Computed values

With GLLB-SC, we obtain for ordered PbHf0.5Ti0.5O3 (I4/m, No. 87) ((001) plane strained biaxially by -0.8%) a calculated band gap of 3.84 eV.
With DFT (PBE), we obtain for LaLuAl2O6 (Pmma) (-2.4% biaxial strain in the (010) plane) a longest distance from Lu to its first shell of neighbours of 2.320 Å and a strain normal to the (010) plane of 1.340 %.
Calculations on InGa5P6 (Cm, No. 8) (+3% biaxial strain in (001), no Poisson relaxation) with DFT (PBE) yield a mean distance to the nearest neighbour of 2.437 Å, a shortest distance from P to its first shell of neighbours of 2.390 Å and a longest distance from P to its first shell of neighbours of 2.596 Å.
With PBE+D3(BJ), we obtain for ReSSe (P-3m1) a bulk modulus of 55 GPa.